Task: estimate the DFT-r2SCAN result for Mg2TeS4 in Fdd2.
Answer: mean Mg Bader volume 6.0 Å^3, mean Te Bader volume 19.0 Å^3 and mean S Bader volume 30.0 Å^3